DFT results

| Formula | Functional | Remark | Adsorption energy from the free atom (negative if bound) [eV] |
|---|---|---|---|
| Mo monomer on Cu(100) with a quarter of the first-layer atoms replaced by Mg | RPBE | the same calculation in r2SCAN+rVV10 missed its lab check on metal adatoms; the adatom is metastable, as it's lower once it enters or rearranges the surface; the added element's arrangement is assumed | -2.115 |